Relaxed structures from a DFT study of the etch step (*O)3SiF + HF(g) + H2O(g) → (*O)2SiF2 + *OH + H2O(g) (HF breaking the Si-O back bond, with H2O as the proton's relay; biaxially strained by -2%) on α-cristobalite SiO2(101) with 4.9 single silanols per nm²

They can include metastable forms, forms that only their symmetry keeps from distorting, and reference structures, such as a clean host or a free molecule. Many lattices were held, and may come from another functional. Learned potentials proposed many of the starting structures, and made any amorphous part.

A slab (2 F, 18 H, 64 O and 32 Si atoms), relaxed in r2SCAN+rVV10 with the first 40 atoms held:
116
Lattice="12.5996 0 0 -2.0113 12.438 0 0 0 25" pbc="T T F"
H 6.938 2.757 6
H 3.285 5.867 6
H -0.367 8.976 6
H 8.58 12.086 6
H 1.695 0.18 6.474
H 10.642 3.29 6.474
H 6.989 6.399 6.474
H 3.337 9.509 6.474
O 5.743 1.08 7.332
O 2.09 4.19 7.332
O 11.037 7.299 7.332
O 7.385 10.409 7.332
Si 6.457 2.491 7.355
Si 2.805 5.601 7.355
Si -0.848 8.71 7.355
Si 8.099 11.82 7.355
Si 2.209 0.289 7.843
O 9.081 0.508 7.774
Si 11.156 3.398 7.843
O 5.428 3.617 7.774
Si 7.503 6.507 7.843
O 1.776 6.727 7.774
Si 3.85 9.617 7.843
O 10.723 9.836 7.774
O 0 2.76 7.898
O 8.947 5.869 7.898
O 5.294 8.979 7.898
O 1.641 12.088 7.898
Si 5.127 0.017 8.345
O 2.335 1.803 8.29
Si 1.474 3.126 8.345
O 11.282 4.912 8.29
Si 10.421 6.236 8.345
O 7.629 8.022 8.29
Si 6.769 9.345 8.345
O 3.977 11.131 8.29
O 7.649 2.526 8.414
O 3.997 5.635 8.414
O 0.344 8.745 8.414
O 9.291 11.854 8.414
Si 8.929 1.67 8.882
O 10.221 2.624 8.913
Si 5.271 4.777 8.887
O 6.566 5.732 8.913
Si 1.617 7.886 8.885
O 2.913 8.84 8.915
Si 10.565 10.997 8.883
O -0.734 11.945 8.914
O 5.13 0.653 9.84
O 1.516 3.805 9.805
O 10.427 6.903 9.818
O 6.78 9.992 9.829
O 8.752 1.055 10.367
O 5.066 4.164 10.367
O 1.39 7.278 10.364
O 10.334 10.402 10.364
O 0.167 2.046 11.185
Si 0.843 3.516 11.234
O 9.032 5.213 11.239
Si 4.488 0.403 11.297
Si 9.769 6.652 11.269
O 5.374 8.306 11.268
Si 6.146 9.726 11.283
O 1.792 11.375 11.307
O -0.254 4.651 11.56
O 8.721 7.826 11.625
O 5.084 10.902 11.639
O 3.426 1.554 11.674
Si 9.331 1.272 11.867
Si 5.627 4.33 11.881
Si 1.942 7.395 11.881
Si -1.691 10.556 11.87
O 7.071 3.633 12.047
O 3.399 6.716 12.014
O -0.255 9.819 11.988
O 10.767 0.577 12.083
O 9.524 2.829 12.22
O 5.832 5.888 12.261
O 2.151 8.945 12.316
O -1.432 12.104 12.261
O 5.648 0.48 12.438
Si 12.298 1.018 12.353
O 1.979 3.616 12.38
Si 8.577 4.136 12.362
O 10.927 6.696 12.398
Si 4.903 7.199 12.358
O 7.273 9.805 12.431
Si 1.243 10.282 12.361
Si 4.967 12.065 12.742
Si 3.246 2.711 12.809
Si -0.425 5.737 12.756
Si 8.574 8.914 12.829
O 8.27 0.563 12.867
O 4.586 3.609 12.885
O 0.909 6.649 12.872
O 9.877 9.866 12.891
O -0.122 1.744 13.799
O 1.369 10.987 13.821
O 8.659 4.759 13.85
O 5.112 7.767 13.867
O 11.788 4.984 14.143
H 4.683 8.586 14.13
H 0.779 1.739 14.165
O 2.822 2.102 14.247
H 9.54 4.946 14.207
F 4.747 11.398 14.172
H -0.509 4.073 14.255
O 8.409 8.248 14.284
H 7.612 7.732 14.452
H 0.971 10.608 14.624
H 2.418 12.153 14.723
H 3.458 1.581 14.774
O 4.466 0.288 15.519
H 5.4 0.383 15.738
H 1.518 11.644 16.355
F 0.932 10.901 16.474

A slab (2 F, 18 H, 64 O and 32 Si atoms), relaxed in r2SCAN+rVV10 with the first 40 atoms held:
116
Lattice="12.5996 0 0 -2.0113 12.438 0 0 0 25" pbc="T T F"
H 6.938 2.757 6
H 3.285 5.867 6
H -0.367 8.976 6
H 8.58 12.086 6
H 1.695 0.18 6.474
H 10.642 3.29 6.474
H 6.989 6.399 6.474
H 3.337 9.509 6.474
O 5.743 1.08 7.332
O 2.09 4.19 7.332
O 11.037 7.299 7.332
O 7.385 10.409 7.332
Si 6.457 2.491 7.355
Si 2.805 5.601 7.355
Si -0.848 8.71 7.355
Si 8.099 11.82 7.355
Si 2.209 0.289 7.843
O 9.081 0.508 7.774
Si 11.156 3.398 7.843
O 5.428 3.617 7.774
Si 7.503 6.507 7.843
O 1.776 6.727 7.774
Si 3.85 9.617 7.843
O 10.723 9.836 7.774
O 0 2.76 7.898
O 8.947 5.869 7.898
O 5.294 8.979 7.898
O 1.641 12.088 7.898
Si 5.127 0.017 8.345
O 2.335 1.803 8.29
Si 1.474 3.126 8.345
O 11.282 4.912 8.29
Si 10.421 6.236 8.345
O 7.629 8.022 8.29
Si 6.769 9.345 8.345
O 3.977 11.131 8.29
O 7.649 2.526 8.414
O 3.997 5.635 8.414
O 0.344 8.745 8.414
O 9.291 11.854 8.414
Si 8.93 1.668 8.885
O 10.223 2.623 8.912
Si 5.27 4.777 8.887
O 6.566 5.729 8.913
Si 1.618 7.883 8.886
O 2.906 8.849 8.916
Si 10.561 10.998 8.88
O -0.73 11.94 8.916
O 1.521 3.862 9.771
O 10.434 6.892 9.823
O 6.755 10.023 9.809
O 5.128 0.58 9.895
O 8.748 1.052 10.359
O 5.069 4.148 10.364
O 1.414 7.256 10.362
O 10.314 10.404 10.357
O 0.387 1.994 11.152
Si 0.903 3.523 11.207
O 9.101 5.151 11.245
Si 9.791 6.614 11.277
O 5.302 8.414 11.271
Si 6.096 9.837 11.271
Si 4.516 0.347 11.356
O 1.76 11.368 11.471
O -0.266 4.564 11.581
O 8.732 7.773 11.638
O 5.129 11.075 11.64
Si 9.404 1.188 11.837
O 3.559 1.548 11.832
O 10.902 0.592 11.899
Si 5.672 4.372 11.858
Si 1.974 7.34 11.88
O -0.284 9.731 11.93
Si 10.896 10.517 11.857
O 7.094 3.635 12.023
O 3.443 6.702 12.022
O 9.525 2.746 12.25
O 5.89 5.942 12.154
Si 12.404 0.994 12.292
O 2.082 3.718 12.287
Si 4.945 7.243 12.332
O 2.134 8.892 12.337
O -1.365 12.046 12.279
Si 8.614 4.076 12.363
O 10.965 6.664 12.395
O 7.28 9.803 12.374
Si 1.184 10.182 12.4
O 5.673 0.347 12.607
Si 3.293 2.82 12.836
Si -0.409 5.681 12.756
Si 8.546 8.896 12.804
O 8.531 0.334 12.861
O 4.649 3.685 12.915
O 0.941 6.571 12.856
O 9.868 9.833 12.884
Si 5.159 11.924 13.109
H 5.19 0.577 13.491
O -0.086 1.746 13.734
O 8.681 4.715 13.846
O 5.19 7.757 13.85
H 5.029 8.696 14.024
F 4.955 10.532 13.958
O 1.155 10.746 13.95
H 0.814 1.834 14.098
H -0.553 4.006 14.225
O -0.786 4.942 14.154
H 9.554 4.904 14.214
O 2.743 2.322 14.277
O 8.347 8.25 14.267
H 7.519 7.775 14.416
F 6.943 0.278 14.577
H 0.716 10.167 14.583
H 1.993 12.013 14.718
H 3.33 1.721 14.775
O 4.457 0.437 14.865
H 5.311 0.274 15.307

A slab (2 F, 18 H, 64 O and 32 Si atoms), relaxed in r2SCAN+rVV10 with the first 40 atoms held:
116
Lattice="12.5996 0 0 -2.0113 12.438 0 0 0 25" pbc="T T F"
H 6.938 2.757 6
H 3.285 5.867 6
H -0.367 8.976 6
H 8.58 12.086 6
H 1.695 0.18 6.474
H 10.642 3.29 6.474
H 6.989 6.399 6.474
H 3.337 9.509 6.474
O 5.743 1.08 7.332
O 2.09 4.19 7.332
O 11.037 7.299 7.332
O 7.385 10.409 7.332
Si 6.457 2.491 7.355
Si 2.805 5.601 7.355
Si -0.848 8.71 7.355
Si 8.099 11.82 7.355
Si 2.209 0.289 7.843
O 9.081 0.508 7.774
Si 11.156 3.398 7.843
O 5.428 3.617 7.774
Si 7.503 6.507 7.843
O 1.776 6.727 7.774
Si 3.85 9.617 7.843
O 10.723 9.836 7.774
O 0 2.76 7.898
O 8.947 5.869 7.898
O 5.294 8.979 7.898
O 1.641 12.088 7.898
Si 5.127 0.017 8.345
O 2.335 1.803 8.29
Si 1.474 3.126 8.345
O 11.282 4.912 8.29
Si 10.421 6.236 8.345
O 7.629 8.022 8.29
Si 6.769 9.345 8.345
O 3.977 11.131 8.29
O 7.649 2.526 8.414
O 3.997 5.635 8.414
O 0.344 8.745 8.414
O 9.291 11.854 8.414
Si 8.927 1.663 8.899
O 10.221 2.619 8.914
Si 5.271 4.778 8.887
O 6.566 5.733 8.914
Si 1.619 7.888 8.885
O 2.913 8.846 8.918
Si 10.568 11.001 8.876
O -0.731 11.946 8.916
O 5.088 0.654 9.824
O 1.543 3.832 9.787
O 10.467 6.874 9.828
O 6.706 10.056 9.804
O 8.758 1.059 10.4
O 5.083 4.171 10.376
O 1.427 7.286 10.371
O 10.356 10.401 10.357
O 0.299 2.014 11.164
Si 0.912 3.508 11.224
O 9.108 5.139 11.237
Si 9.858 6.572 11.289
O 5.589 8.267 11.312
Si 6.304 9.716 11.326
Si 4.651 0.532 11.367
O -0.22 4.601 11.57
O 3.448 1.562 11.704
O 8.81 7.717 11.689
O -0.028 9.929 11.734
O 2.181 11.464 11.718
Si -1.527 10.538 11.801
Si 9.41 1.23 11.885
Si 5.655 4.323 11.887
O 3.509 6.727 11.947
Si 2.032 7.378 11.87
O 10.871 0.567 11.992
O 7.097 3.573 12.013
O 5.284 10.777 12.037
H 6.42 1.722 12.117
O 7.628 9.864 12.229
O 5.933 0.902 12.281
Si 12.393 0.996 12.324
O 9.566 2.788 12.257
O 2.053 3.677 12.349
O 5.919 5.858 12.293
O -1.348 12.074 12.266
Si 8.61 4.084 12.361
O 11.021 6.634 12.413
Si 5.007 7.184 12.365
O 2.255 8.911 12.358
Si 1.387 10.272 12.436
Si 3.267 2.726 12.835
Si -0.322 5.686 12.771
Si 8.787 8.897 12.803
O 4.632 3.602 12.904
O 1.014 6.604 12.859
O 10.191 9.703 12.863
O 8.462 0.538 13
Si 5.624 11.651 13.358
O -0.058 1.728 13.768
O 8.626 4.724 13.842
O 5.153 7.747 13.884
O 1.176 10.704 14.003
H 0.853 1.774 14.121
H 9.482 4.931 14.237
O -0.668 4.952 14.175
H 4.606 8.487 14.161
F 4.325 11.836 14.247
O 2.777 2.15 14.253
H -0.404 4.026 14.268
O 8.505 8.36 14.294
F 6.488 10.819 14.395
H 7.619 8.039 14.496
H 0.604 10.138 14.531
H 3.331 1.511 14.797
H 1.854 12.016 15.06
H 5.04 0.437 15.525
O 4.081 0.371 15.586

A slab (2 F, 18 H, 64 O and 32 Si atoms), relaxed in r2SCAN+rVV10 with the first 40 atoms held:
116
Lattice="12.5996 0 0 -2.0113 12.438 0 0 0 25" pbc="T T F"
H 6.938 2.757 6
H 3.285 5.867 6
H -0.367 8.976 6
H 8.58 12.086 6
H 1.695 0.18 6.474
H 10.642 3.29 6.474
H 6.989 6.399 6.474
H 3.337 9.509 6.474
O 5.743 1.08 7.332
O 2.09 4.19 7.332
O 11.037 7.299 7.332
O 7.385 10.409 7.332
Si 6.457 2.491 7.355
Si 2.805 5.601 7.355
Si -0.848 8.71 7.355
Si 8.099 11.82 7.355
Si 2.209 0.289 7.843
O 9.081 0.508 7.774
Si 11.156 3.398 7.843
O 5.428 3.617 7.774
Si 7.503 6.507 7.843
O 1.776 6.727 7.774
Si 3.85 9.617 7.843
O 10.723 9.836 7.774
O 0 2.76 7.898
O 8.947 5.869 7.898
O 5.294 8.979 7.898
O 1.641 12.088 7.898
Si 5.127 0.017 8.345
O 2.335 1.803 8.29
Si 1.474 3.126 8.345
O 11.282 4.912 8.29
Si 10.421 6.236 8.345
O 7.629 8.022 8.29
Si 6.769 9.345 8.345
O 3.977 11.131 8.29
O 7.649 2.526 8.414
O 3.997 5.635 8.414
O 0.344 8.745 8.414
O 9.291 11.854 8.414
Si 8.927 1.673 8.883
O 10.225 2.619 8.915
Si 5.266 4.776 8.885
O 6.567 5.724 8.913
Si 1.621 7.889 8.887
O 2.914 8.846 8.912
Si 10.563 10.993 8.883
O -0.739 11.946 8.916
O 5.173 0.664 9.825
O 1.471 3.785 9.823
O 10.485 6.886 9.821
O 6.77 9.998 9.829
O 8.737 1.099 10.388
O 5.008 4.16 10.355
O 1.431 7.299 10.374
O 10.318 10.368 10.351
O 9.026 5.185 11.162
Si 9.794 6.609 11.247
O 1.738 11.413 11.232
Si 4.494 0.409 11.258
O 0.152 2.075 11.29
Si 0.839 3.546 11.285
O 5.419 8.288 11.282
Si 6.148 9.727 11.291
O 8.733 7.789 11.545
O 3.431 1.576 11.576
O -0.237 4.684 11.652
O 5.1 10.91 11.661
Si 9.282 1.304 11.896
O 7.041 3.607 11.945
Si 5.591 4.313 11.859
Si 1.965 7.463 11.898
Si 10.895 10.507 11.857
O -0.249 9.824 11.972
O 10.716 0.599 12.125
O 3.408 6.772 12.085
O 5.82 5.862 12.241
O -1.486 12.067 12.224
O 9.461 2.848 12.335
Si 8.513 4.17 12.313
O 2.173 9.022 12.304
Si 1.242 10.335 12.33
O 5.627 0.473 12.42
Si 12.265 0.981 12.368
O 2.006 3.622 12.402
O 10.883 6.644 12.44
Si 4.931 7.206 12.399
O 7.308 9.809 12.416
Si 3.252 2.668 12.765
Si -0.393 5.792 12.846
Si 8.561 8.845 12.764
Si 4.93 12.054 12.779
O 8.241 0.572 12.908
O 4.586 3.571 12.889
O 0.894 6.768 12.87
O 9.878 9.784 12.883
O 8.555 4.972 13.72
O 1.336 11.101 13.771
O -0.192 1.55 13.894
O 5.063 7.823 13.885
O 2.835 1.895 14.14
O 8.191 8.058 14.134
H 0.705 1.747 14.215
H 8.439 7.12 14.173
H 5.956 7.956 14.233
F 4.728 11.416 14.206
H 3.19 1.003 14.26
O -0.482 5.152 14.311
H 8.982 4.527 14.482
H 1.57 10.57 14.537
H 11.36 4.655 14.653
H 9.448 0.98 14.807
H 10.984 1.298 14.878
O 10.127 1.401 15.352
H 10.008 2.757 15.46
F 10.008 3.784 15.523

A slab (2 F, 18 H, 64 O and 32 Si atoms), relaxed in r2SCAN+rVV10 with the first 40 atoms held:
116
Lattice="12.5996 0 0 -2.0113 12.438 0 0 0 25" pbc="T T F"
H 6.938 2.757 6
H 3.285 5.867 6
H -0.367 8.976 6
H 8.58 12.086 6
H 1.695 0.18 6.474
H 10.642 3.29 6.474
H 6.989 6.399 6.474
H 3.337 9.509 6.474
O 5.743 1.08 7.332
O 2.09 4.19 7.332
O 11.037 7.299 7.332
O 7.385 10.409 7.332
Si 6.457 2.491 7.355
Si 2.805 5.601 7.355
Si -0.848 8.71 7.355
Si 8.099 11.82 7.355
Si 2.209 0.289 7.843
O 9.081 0.508 7.774
Si 11.156 3.398 7.843
O 5.428 3.617 7.774
Si 7.503 6.507 7.843
O 1.776 6.727 7.774
Si 3.85 9.617 7.843
O 10.723 9.836 7.774
O 0 2.76 7.898
O 8.947 5.869 7.898
O 5.294 8.979 7.898
O 1.641 12.088 7.898
Si 5.127 0.017 8.345
O 2.335 1.803 8.29
Si 1.474 3.126 8.345
O 11.282 4.912 8.29
Si 10.421 6.236 8.345
O 7.629 8.022 8.29
Si 6.769 9.345 8.345
O 3.977 11.131 8.29
O 7.649 2.526 8.414
O 3.997 5.635 8.414
O 0.344 8.745 8.414
O 9.291 11.854 8.414
Si 8.927 1.671 8.882
O 10.222 2.623 8.913
Si 5.271 4.778 8.882
O 6.568 5.73 8.913
Si 1.619 7.886 8.889
O 2.914 8.842 8.915
Si 10.564 10.997 8.888
O -0.736 11.947 8.915
O 5.125 0.658 9.832
O 1.518 3.783 9.819
O 10.466 6.893 9.818
O 6.757 10.007 9.827
O 8.728 1.077 10.37
O 5.055 4.157 10.355
O 1.418 7.277 10.374
O 10.33 10.406 10.372
O 0.123 2.074 11.233
O 9.074 5.194 11.245
Si 4.467 0.416 11.282
Si 0.844 3.524 11.254
Si 9.798 6.638 11.256
O 5.407 8.287 11.258
Si 6.127 9.731 11.286
O 1.731 11.409 11.29
O 3.406 1.583 11.627
O -0.226 4.69 11.564
O 8.733 7.807 11.565
O 5.058 10.886 11.68
Si 9.302 1.264 11.874
Si 5.635 4.332 11.857
Si 1.967 7.422 11.894
Si -1.705 10.547 11.887
O 7.076 3.615 12
O -0.263 9.833 12.003
O 10.736 0.556 12.053
O 3.42 6.743 12.06
O 5.861 5.885 12.227
O 9.51 2.814 12.281
O 2.149 8.977 12.301
O -1.477 12.096 12.297
O 5.634 0.505 12.404
Si 12.257 1.01 12.366
O 1.969 3.596 12.417
Si 8.568 4.131 12.351
O 10.924 6.698 12.417
Si 4.936 7.206 12.378
O 7.283 9.814 12.413
Si 1.239 10.309 12.37
Si 3.272 2.714 12.786
Si -0.399 5.764 12.771
Si 8.55 8.878 12.771
Si 4.925 12.072 12.761
O 8.246 0.552 12.868
O 4.594 3.627 12.868
O 0.926 6.678 12.886
O 9.861 9.815 12.894
O -0.08 1.638 13.844
O 8.699 4.853 13.807
O 1.366 11.011 13.829
O 5.045 7.831 13.863
H -0.343 2.551 14.023
O -0.685 4.965 14.16
H 8.479 7.185 14.232
H 5.931 7.967 14.225
O 8.179 8.101 14.15
F 4.685 11.494 14.22
O 3.123 2.054 14.267
H 10.982 4.95 14.418
H 2.289 1.605 14.46
H 8.159 4.403 14.495
H 1.574 10.455 14.584
H 4.696 1.71 15.117
H 5.896 0.729 15.268
H 6.478 2.711 15.413
F 7.101 3.487 15.399
O 5.566 1.591 15.548

A slab (2 F, 18 H, 64 O and 32 Si atoms), relaxed in r2SCAN+rVV10 with the first 40 atoms held:
116
Lattice="12.5996 0 0 -2.0113 12.438 0 0 0 25" pbc="T T F"
H 6.938 2.757 6
H 3.285 5.867 6
H -0.367 8.976 6
H 8.58 12.086 6
H 1.695 0.18 6.474
H 10.642 3.29 6.474
H 6.989 6.399 6.474
H 3.337 9.509 6.474
O 5.743 1.08 7.332
O 2.09 4.19 7.332
O 11.037 7.299 7.332
O 7.385 10.409 7.332
Si 6.457 2.491 7.355
Si 2.805 5.601 7.355
Si -0.848 8.71 7.355
Si 8.099 11.82 7.355
Si 2.209 0.289 7.843
O 9.081 0.508 7.774
Si 11.156 3.398 7.843
O 5.428 3.617 7.774
Si 7.503 6.507 7.843
O 1.776 6.727 7.774
Si 3.85 9.617 7.843
O 10.723 9.836 7.774
O 0 2.76 7.898
O 8.947 5.869 7.898
O 5.294 8.979 7.898
O 1.641 12.088 7.898
Si 5.127 0.017 8.345
O 2.335 1.803 8.29
Si 1.474 3.126 8.345
O 11.282 4.912 8.29
Si 10.421 6.236 8.345
O 7.629 8.022 8.29
Si 6.769 9.345 8.345
O 3.977 11.131 8.29
O 7.649 2.526 8.414
O 3.997 5.635 8.414
O 0.344 8.745 8.414
O 9.291 11.854 8.414
Si 8.928 1.669 8.882
O 10.22 2.624 8.914
Si 5.271 4.778 8.885
O 6.566 5.731 8.915
Si 1.617 7.888 8.889
O 2.917 8.838 8.913
Si 10.565 10.996 8.887
O -0.736 11.947 8.913
O 5.13 0.661 9.833
O 1.511 3.814 9.801
O 10.421 6.897 9.821
O 6.795 9.992 9.825
O 8.744 1.058 10.368
O 5.071 4.166 10.373
O 1.393 7.299 10.375
O 10.34 10.404 10.369
O 0.151 2.08 11.2
Si 0.839 3.544 11.234
Si 4.482 0.409 11.286
O 8.997 5.25 11.27
Si 9.76 6.68 11.275
O 5.37 8.33 11.278
Si 6.149 9.747 11.275
O 1.79 11.387 11.317
O 3.426 1.574 11.645
O -0.248 4.687 11.561
O 8.723 7.865 11.618
O 5.101 10.947 11.586
Si 9.321 1.289 11.866
Si 5.614 4.349 11.887
Si 1.934 7.443 11.897
Si -1.682 10.573 11.877
O 3.388 6.75 12.035
O -0.249 9.846 12
O 10.753 0.598 12.097
O 7.055 3.652 12.115
O 9.509 2.85 12.207
O -1.442 12.13 12.244
O 5.806 5.903 12.27
O 2.157 8.987 12.33
O 5.649 0.501 12.42
Si 12.288 1.037 12.358
O 1.993 3.651 12.364
Si 8.574 4.159 12.385
O 10.915 6.714 12.406
Si 4.893 7.229 12.37
O 7.267 9.839 12.43
Si 1.238 10.323 12.418
Si 4.958 12.071 12.723
Si 3.228 2.708 12.794
Si -0.426 5.769 12.762
Si 8.568 8.948 12.828
O 8.245 0.607 12.881
O 4.598 3.586 12.905
O 0.898 6.689 12.882
O 9.873 9.893 12.897
O -0.133 1.758 13.806
O 8.666 4.73 13.892
O 5.126 7.793 13.877
O 1.208 10.942 13.899
O 11.785 5.003 14.142
F 4.762 11.355 14.123
H 0.767 1.737 14.175
O 2.784 2.082 14.215
H 6.066 2.691 14.232
H 9.541 4.962 14.236
H 4.676 8.597 14.155
H -0.498 4.097 14.256
O 8.377 8.264 14.273
H 1.91 11.465 14.309
H 7.523 7.856 14.455
H 3.368 1.455 14.685
H 7.275 1.852 14.699
O 6.379 2.115 14.948
H 5.395 1.076 15.179
F 4.608 0.474 15.304

A slab (2 F, 18 H, 64 O and 32 Si atoms), relaxed in r2SCAN+rVV10 with the first 40 atoms held:
116
Lattice="12.5996 0 0 -2.0113 12.438 0 0 0 25" pbc="T T F"
H 6.938 2.757 6
H 3.285 5.867 6
H -0.367 8.976 6
H 8.58 12.086 6
H 1.695 0.18 6.474
H 10.642 3.29 6.474
H 6.989 6.399 6.474
H 3.337 9.509 6.474
O 5.743 1.08 7.332
O 2.09 4.19 7.332
O 11.037 7.299 7.332
O 7.385 10.409 7.332
Si 6.457 2.491 7.355
Si 2.805 5.601 7.355
Si -0.848 8.71 7.355
Si 8.099 11.82 7.355
Si 2.209 0.289 7.843
O 9.081 0.508 7.774
Si 11.156 3.398 7.843
O 5.428 3.617 7.774
Si 7.503 6.507 7.843
O 1.776 6.727 7.774
Si 3.85 9.617 7.843
O 10.723 9.836 7.774
O 0 2.76 7.898
O 8.947 5.869 7.898
O 5.294 8.979 7.898
O 1.641 12.088 7.898
Si 5.127 0.017 8.345
O 2.335 1.803 8.29
Si 1.474 3.126 8.345
O 11.282 4.912 8.29
Si 10.421 6.236 8.345
O 7.629 8.022 8.29
Si 6.769 9.345 8.345
O 3.977 11.131 8.29
O 7.649 2.526 8.414
O 3.997 5.635 8.414
O 0.344 8.745 8.414
O 9.291 11.854 8.414
Si 8.928 1.669 8.881
O 10.219 2.626 8.915
Si 5.27 4.779 8.883
O 6.568 5.729 8.915
Si 1.618 7.888 8.889
O 2.917 8.839 8.913
Si 10.566 10.996 8.888
O -0.737 11.949 8.913
O 5.129 0.666 9.83
O 1.504 3.805 9.807
O 10.416 6.887 9.826
O 6.799 9.999 9.822
O 8.746 1.053 10.368
O 5.052 4.171 10.363
O 1.402 7.302 10.377
O 10.355 10.397 10.371
O 0.102 2.097 11.201
Si 0.819 3.547 11.237
Si 4.469 0.429 11.282
O 9.014 5.263 11.335
Si 9.77 6.695 11.289
O 5.377 8.335 11.272
Si 6.146 9.756 11.269
O 1.771 11.407 11.307
O 3.423 1.602 11.635
O -0.25 4.713 11.554
O 8.731 7.884 11.612
O 5.092 10.952 11.574
Si 9.315 1.277 11.867
Si 5.6 4.35 11.876
Si 1.947 7.452 11.898
Si -1.68 10.581 11.883
O 7.041 3.636 12.044
O 3.401 6.762 12.046
O -0.247 9.86 12.045
O 10.743 0.588 12.114
O 9.492 2.837 12.222
O 5.83 5.907 12.248
O -1.442 12.143 12.228
O 2.166 9.001 12.319
O 5.634 0.502 12.418
Si 12.279 1.041 12.362
O 1.95 3.625 12.389
Si 8.539 4.135 12.382
O 10.931 6.751 12.412
Si 4.914 7.228 12.364
O 7.263 9.854 12.426
Si 1.25 10.338 12.416
Si 4.935 12.067 12.717
Si 3.228 2.727 12.8
Si -0.419 5.789 12.761
Si 8.564 8.963 12.823
O 8.236 0.591 12.884
O 4.558 3.647 12.886
O 0.913 6.7 12.885
O 9.867 9.909 12.901
O -0.128 1.741 13.817
O 8.554 4.633 13.931
O 5.164 7.794 13.87
O 1.272 10.969 13.902
O 11.779 5.023 14.137
F 4.729 11.339 14.11
H 0.765 1.688 14.197
O 2.843 2.076 14.226
H 4.706 8.593 14.15
H -0.46 4.137 14.277
H 9.402 4.929 14.294
O 8.356 8.263 14.259
H 2.031 11.441 14.26
H 7.473 7.917 14.441
H 7.788 1.682 14.531
H 3.571 1.687 14.749
H 7.385 3.103 14.961
O 7.228 2.166 15.156
H 5.869 1.554 15.273
F 5.023 1.057 15.361

A slab (2 F, 16 H, 63 O and 32 Si atoms), relaxed in r2SCAN+rVV10 with the first 40 atoms held:
113
Lattice="12.5996 0 0 -2.0113 12.438 0 0 0 25" pbc="T T F"
H 6.938 2.757 6
H 3.285 5.867 6
H -0.367 8.976 6
H 8.58 12.086 6
H 1.695 0.18 6.474
H 10.642 3.29 6.474
H 6.989 6.399 6.474
H 3.337 9.509 6.474
O 5.743 1.08 7.332
O 2.09 4.19 7.332
O 11.037 7.299 7.332
O 7.385 10.409 7.332
Si 6.457 2.491 7.355
Si 2.805 5.601 7.355
Si -0.848 8.71 7.355
Si 8.099 11.82 7.355
Si 2.209 0.289 7.843
O 9.081 0.508 7.774
Si 11.156 3.398 7.843
O 5.428 3.617 7.774
Si 7.503 6.507 7.843
O 1.776 6.727 7.774
Si 3.85 9.617 7.843
O 10.723 9.836 7.774
O 0 2.76 7.898
O 8.947 5.869 7.898
O 5.294 8.979 7.898
O 1.641 12.088 7.898
Si 5.127 0.017 8.345
O 2.335 1.803 8.29
Si 1.474 3.126 8.345
O 11.282 4.912 8.29
Si 10.421 6.236 8.345
O 7.629 8.022 8.29
Si 6.769 9.345 8.345
O 3.977 11.131 8.29
O 7.649 2.526 8.414
O 3.997 5.635 8.414
O 0.344 8.745 8.414
O 9.291 11.854 8.414
Si 8.925 1.67 8.885
O 10.221 2.618 8.916
Si 5.272 4.779 8.888
O 6.566 5.731 8.91
Si 1.618 7.888 8.892
O 2.914 8.842 8.911
Si 10.565 10.997 8.889
O -0.735 11.947 8.912
O 5.186 0.635 9.845
O 1.489 3.8 9.81
O 10.431 6.916 9.811
O 6.811 9.973 9.826
O 8.692 1.061 10.374
O 5.065 4.164 10.366
O 1.4 7.316 10.386
O 10.341 10.425 10.381
H 5.15 11.729 10.736
O 0.028 2.12 11.194
Si 0.768 3.561 11.226
O 8.891 5.312 11.189
Si 9.695 6.717 11.227
Si 6.053 9.801 11.245
Si 4.443 0.469 11.268
O 5.304 8.372 11.327
O 4.967 11.005 11.349
O 1.704 11.468 11.304
O 3.355 1.651 11.476
O -0.292 4.743 11.516
O 8.679 7.931 11.526
Si 9.221 1.357 11.889
Si 5.549 4.378 11.901
Si 1.889 7.483 11.927
Si 10.841 10.625 11.912
O 10.642 0.649 12.149
O 9.456 2.934 12.145
O 6.998 3.703 12.148
O 3.329 6.801 12.145
O -0.31 9.948 12.115
O 5.748 5.939 12.243
Si 8.512 4.234 12.342
O 2.077 9.038 12.341
O -1.556 12.187 12.284
Si 12.175 1.098 12.375
O 1.881 3.626 12.401
O 10.814 6.726 12.401
Si 4.849 7.273 12.436
O 7.17 9.912 12.413
Si 1.213 10.396 12.415
O 5.508 0.681 12.462
Si 3.171 2.699 12.71
Si -0.498 5.803 12.729
Si 8.453 8.984 12.745
O 8.148 0.74 12.914
O 4.473 3.643 12.858
O 0.802 6.749 12.876
O 9.766 9.919 12.891
Si 6.694 0.466 13.511
O -0.216 1.838 13.813
O 8.733 4.908 13.806
O 4.981 7.862 13.932
O 1.383 11.126 13.867
O 2.781 1.9 14.077
H 9.648 4.888 14.133
O 11.716 5.005 14.098
O 8.076 8.187 14.113
H 3.179 1.034 14.235
H 0.695 1.803 14.151
H -0.544 4.105 14.201
H 8.413 7.289 14.224
H 5.872 8.07 14.248
F 4.604 11.473 14.163
H 1.932 10.675 14.515
F 6.442 1.477 14.692
